Crystal; Case; Method; Remark; Result
gaseous TiCl3(OPh); name: trichloro(phenoxo)titanium; binary-encounter-Bethe (BEB) theory on Hartree-Fock orbitals with an ωB97M-V threshold; "not checked against measurements; Hartree-Fock's electronic state may differ from DFT's"; "total electron-impact ionization cross section at 70 eV 24.3 Å²; total electron-impact ionization cross section at 100 eV 23.9 Å²; total electron-impact ionization cross section at 200 eV 19.2 Å²; total electron-impact ionization cross section at 500 eV 11.3 Å²; total electron-impact ionization cross section at 1000 eV 6.89 Å²"
EtSH adsorbed on hydroxylated monoclinic HfO2(001), with 7.6 bridging OH per nm²; molecularly adsorbed at 0.95 per nm²; RPBE-D3//r2SCAN+rVV10; not checked against measurements; E_ad (negative values indicate attraction to the surface) -0.73 eV
zinc-blende ZnS; migration of the P interstitial, path: the lowest for long-range travel, charge -1; r2SCAN; "a rival form or path lies close; not checked against measurements"; "lowest eigenvalue of the saddle-point elastic dipole tensor relative to the orientation-averaged ground state (positive for lattice expansion) -5.8 eV; middle principal value of the elastic dipole difference between the transition state and the orientational average of the ground state, positive for expansion 1.9 eV; max. principal value of the migration dipole tensor, transition state minus orientational average of the ground state (> 0 for expansion) 4.6 eV"
bare TiN(100); ordered monolayer of the carboxylic acid C13H26O2 (R-COOH → RCOO* + ½ H2, R = dodecyl), 3.2 molecules per nm², 2 per cell; BEEF-vdW on rev-vdW-DF2 geometries; not checked against measurements; "average reaction energy per adsorbate (uncoated surface and gas as reference, negative = favourable) -2.82 eV; WF of the uncoated surface 3.14 eV"
reaction chain-C6* → CCCC* + C2* on Si-terminated tetragonal MoSi2(112); chain-C6: a chain of bare carbon atoms; harmonic transition-state theory on optB88-vdW//rev-vdW-DF2; the same calculation in rev-vdW-DF2 missed its lab check on barriers; "base-10 logarithm of the forward reaction rate constant in s⁻¹ at 200 °C -10.2; base-10 logarithm of the forward reaction rate constant in s⁻¹ at 300 °C -5.9; base-10 logarithm of the forward reaction rate constant in s⁻¹ at 400 °C -2.9; base-10 logarithm of the per-site reverse rate constant in s⁻¹ at 300 °C and unit coverages 4.1"
gas-phase dissociative electron attachment e⁻ + GaMe → Ga⁻ + CH3; -; B2GP-PLYP-D3(BJ)//ωB97X-D3(BJ); "not checked against measurements; an atom's spin-orbit lowering may be too small"; thermochemical threshold E_th(0 K) 2.46 eV
YAG (yttrium aluminium garnet); Mo dopant on an Al site, lattice site of multiplicity 16 and Wyckoff letter a, bonded to 6 O, bond lengths averaging 1.92 Å; r2SCAN with HSE06 band edges; a further charge may be stable; "upper limit of the stable charge-state range 3 e; lowest stable net charge 0.00 e"
amorphous InGaZnO4 of low density (4.75 g/cm³); -; r2SCAN; a learned potential made the glass; "share of In atoms that are 4-coordinate 12 %; share of In atoms that are 5-coordinate 71 %; share of In atoms that are 6-coordinate 17 %"